Simulation summary

Calculations on 3C-carborundum (F-43m, no. 216) with DFT-r2SCAN yield a band edge's slope at 300 K (conduction edge at a fixed lattice) of -0.06 meV/K, a band edge's zero point shift (conduction edge at a fixed lattice) of -67 meV and a band edge's shift at 300 K (conduction edge at a fixed lattice) of -76 meV.

Calculations on Ag2AlInTe4 (I-4, no. 82) with DFT-r2SCAN yield a band edge's slope at 300 K (valence edge at a fixed lattice) of 0.00 meV/K, a band edge's zero point shift (valence edge at a fixed lattice) of 13 meV and a band edge's shift at 300 K (valence edge at a fixed lattice) of 7 meV.

With DFT-r2SCAN, we obtain for cadmium monosulfide (P6_3mc, no. 186) a band edge's slope at 300 K (conduction edge at a fixed lattice) of -0.22 meV/K, a band edge's zero point shift (conduction edge at a fixed lattice) of -36 meV and a band edge's shift at 300 K (conduction edge at a fixed lattice) of -87 meV.

Calculations on rubidium tetracyanoborate (I4_1/a, no. 88) with DFT-r2SCAN (remark: The slope is steeper than 3 meV/K, far beyond any that we have tested, so it's doubtful) yield a band edge's slope at 300 K (conduction edge at a fixed lattice) of -1.37 meV/K, a band edge's zero point shift (conduction edge at a fixed lattice) of -533 meV and a band edge's shift at 300 K (conduction edge at a fixed lattice) of -830 meV.

Calculations on chalcopyrite silver thioaluminate (I-42d, no. 122) with DFT-r2SCAN yield a band edge's slope at 300 K (conduction edge at a fixed lattice) of -0.17 meV/K, a band edge's zero point shift (conduction edge at a fixed lattice) of -51 meV and a band edge's shift at 300 K (conduction edge at a fixed lattice) of -81 meV.

With DFT-r2SCAN, we obtain for kesterite Ag2SnTe4Zn a band edge's slope at 300 K (valence edge at a fixed lattice) of -0.08 meV/K, a band edge's zero point shift (valence edge at a fixed lattice) of 4 meV and a band edge's shift at 300 K (valence edge at a fixed lattice) of -19 meV.

Calculations on CdMg2S3 (Fdd2, no. 43) with DFT-r2SCAN yield a band edge's slope at 300 K (conduction edge at a fixed lattice) of -0.34 meV/K, a band edge's zero point shift (conduction edge at a fixed lattice) of -71 meV and a band edge's shift at 300 K (conduction edge at a fixed lattice) of -145 meV.

Calculations on AgInP2Se6 (P-31c, no. 163) with DFT-r2SCAN yield a band edge's slope at 300 K (valence edge at a fixed lattice) of 0.18 meV/K, a band edge's zero point shift (valence edge at a fixed lattice) of 42 meV and a band edge's shift at 300 K (valence edge at a fixed lattice) of 78 meV.

With DFT-r2SCAN, we obtain for Au2BrI3Rb6 (C2/m, no. 12) a band edge's slope at 300 K (conduction edge at a fixed lattice) of -0.25 meV/K, a band edge's zero point shift (conduction edge at a fixed lattice) of -60 meV and a band edge's shift at 300 K (conduction edge at a fixed lattice) of -121 meV.

With DFT-r2SCAN, we obtain for BaO8P2Si (C2/m, no. 12) a band edge's slope at 300 K (conduction edge at a fixed lattice) of -0.41 meV/K, a band edge's zero point shift (conduction edge at a fixed lattice) of -252 meV and a band edge's shift at 300 K (conduction edge at a fixed lattice) of -325 meV.

With DFT-r2SCAN, we obtain for delafossite CuInO2 (R-3m) a band edge's slope at 300 K (conduction edge at a fixed lattice) of -0.27 meV/K, a band edge's zero point shift (conduction edge at a fixed lattice) of -82 meV and a band edge's shift at 300 K (conduction edge at a fixed lattice) of -135 meV.

Calculations on calcium monoaluminate (P2_1/m, no. 11) with DFT-r2SCAN yield a band edge's slope at 300 K (conduction edge at a fixed lattice) of -0.25 meV/K, a band edge's zero point shift (conduction edge at a fixed lattice) of -297 meV and a band edge's shift at 300 K (conduction edge at a fixed lattice) of -333 meV.

With DFT-r2SCAN, we obtain for α-aluminum orthoarsenate a band edge's slope at 300 K (conduction edge at a fixed lattice) of -0.54 meV/K, a band edge's zero point shift (conduction edge at a fixed lattice) of -259 meV and a band edge's shift at 300 K (conduction edge at a fixed lattice) of -360 meV.

With DFT-r2SCAN, we obtain for HoKS2 (R-3m, no. 166) a band edge's slope at 300 K (conduction edge at a fixed lattice) of -0.17 meV/K, a band edge's zero point shift (conduction edge at a fixed lattice) of -70 meV and a band edge's shift at 300 K (conduction edge at a fixed lattice) of -99 meV.

With DFT-r2SCAN, we obtain for AsGa4Sb3 (I-42m, no. 121) a band edge's slope at 300 K (conduction edge at a fixed lattice) of -0.08 meV/K, a band edge's zero point shift (conduction edge at a fixed lattice) of -7 meV and a band edge's shift at 300 K (conduction edge at a fixed lattice) of -25 meV.

With DFT-r2SCAN, we obtain for Mg3HgS4 (Pmn21) a band edge's slope at 300 K (valence edge at a fixed lattice) of 0.40 meV/K, a band edge's zero point shift (valence edge at a fixed lattice) of 108 meV and a band edge's shift at 300 K (valence edge at a fixed lattice) of 189 meV.

Calculations on Cl6Fr2Pd (Fm-3m, no. 225) with DFT-r2SCAN yield a band edge's slope at 300 K (valence edge at a fixed lattice) of 0.71 meV/K, a band edge's zero point shift (valence edge at a fixed lattice) of 93 meV and a band edge's shift at 300 K (valence edge at a fixed lattice) of 265 meV.

Calculations on hexagonal zinc telluride (P6_3mc, no. 186) with DFT-r2SCAN yield a band edge's slope at 300 K (conduction edge at a fixed lattice) of -0.20 meV/K, a band edge's zero point shift (conduction edge at a fixed lattice) of -17 meV and a band edge's shift at 300 K (conduction edge at a fixed lattice) of -67 meV.

With DFT-r2SCAN, we obtain for wurtzstannite Cu2GeHgS4 a band edge's slope at 300 K (valence edge at a fixed lattice) of -0.02 meV/K, a band edge's zero point shift (valence edge at a fixed lattice) of 16 meV and a band edge's shift at 300 K (valence edge at a fixed lattice) of 6 meV.

Calculations on Al3N4Y (Cm, no. 8) with DFT-r2SCAN yield a band edge's slope at 300 K (conduction edge at a fixed lattice) of -0.27 meV/K, a band edge's zero point shift (conduction edge at a fixed lattice) of -132 meV and a band edge's shift at 300 K (conduction edge at a fixed lattice) of -179 meV.

With DFT-r2SCAN, we obtain for chalcopyrite silver selenogallate a band edge's slope at 300 K (conduction edge at a fixed lattice) of -0.06 meV/K, a band edge's zero point shift (conduction edge at a fixed lattice) of -17 meV and a band edge's shift at 300 K (conduction edge at a fixed lattice) of -29 meV.

With DFT-r2SCAN, we obtain for pyrite-type ruthenium ditelluride a band edge's slope at 300 K (conduction edge at a fixed lattice) of 0.06 meV/K, a band edge's zero point shift (conduction edge at a fixed lattice) of 3 meV and a band edge's shift at 300 K (conduction edge at a fixed lattice) of 15 meV.

Calculations on Cd3MgTe4 (Amm2, no. 38) with DFT-r2SCAN yield a band edge's slope at 300 K (conduction edge at a fixed lattice) of -0.18 meV/K, a band edge's zero point shift (conduction edge at a fixed lattice) of -18 meV and a band edge's shift at 300 K (conduction edge at a fixed lattice) of -64 meV.

With DFT-r2SCAN, we obtain for Hf3O8Zr (P1, no. 1) a band edge's slope at 300 K (valence edge at a fixed lattice) of 0.38 meV/K, a band edge's zero point shift (valence edge at a fixed lattice) of 258 meV and a band edge's shift at 300 K (valence edge at a fixed lattice) of 317 meV.